Computed values

Fe(C3H4N2)2(OH)(H2O)3²⁺ (aq), octahedral, sextet, ligand bound by 2 ring N, protonated at ring N ×2; ligand, in any protonation state: pyrazole / B3LYP-D4/C-PCM with no outer waters / Fe–N_ring bond distance: 2.081 angstrom / r(Fe-OH): 1.852 angstrom / shortest Fe–Ow bond distance: 2.142 angstrom / longest Fe–OH2 bond length: 2.154 angstrom